Ca₄AsS₂Cl (I4/mmm) | MACE-MPA-0 (machine-learned potential) | formation energy -1.93 eV/atom
SnPbK₂Cl₆ (R3) | r2SCAN+rVV10+SOC | hole mass (harmonic mean over directions) 0.887 m_e
CsHS (P2₁/m) | HSE06 | calculated band gap 4.25 eV
BaSr2Ti3O9 (P4/mmm) | HSE06 | calculated smallest direct gap 3.585 eV